Formula	Case	Theory	Remark	E(0/-2) − EV, with EV of amorphous InGaZnO4 [eV]	(0/-2) charge transition level below the CBM of amorphous InGaZnO4 [eV]	E(0/-2) − EV, with EV of amorphous SiO2 [eV]	(0/-2) charge transition level below the CBM of amorphous SiO2 [eV]
O interstitial near the amorphous SiO2/amorphous InGaZnO4 interface	z = 1.8 Å into a-SiO2 (z = 0 at interface 1), nearest bonded atoms 2 Si at q = +2 and 2 Si at q = -2	HSE06	one site in one model; this method missed its lab check	2.22	0.40	2.72	4.75